Simulation summary

Sn5CaSr2 [#63] / DFT-r2SCAN / formation energy per atom -0.6 eV/atom
KCeC2O6 [#15] / r2SCAN+U / Bader volume averaged over K sites 19.8 Å³ / Bader volume averaged over Ce sites 17.7 Å³ / Bader volume averaged over C sites 3.2 Å³ / Bader volume averaged over O sites 16.3 Å³
Pt2Mg4GeSi [#187] / DFT-r2SCAN / formation energy per atom -0.6 eV/atom
CoCaTeO6 [#9] / r2SCAN+U shifted to the HSE06 gap / n(0) 2.13 / electronic contribution to the dielectric constant 4.53 / refractive index n (λ = 589 nm) 2.25 / long-wavelength birefringence 0.213 / 589 nm birefringence 0.272 / Abbe number Vd 11